Simulation summary

* PuOBr (plutonium oxybromide) [#129]: r2SCAN+U magnetic moment on the plutonium atom 4.34 μ_B, magnetic moment on the oxygen atom -0.04 μ_B
* Nb2Co3Zn [#194]: r²SCAN magnetic moment on the niobium atom 0.45 μ_B, magnetic moment on the cobalt atom 1.89 μ_B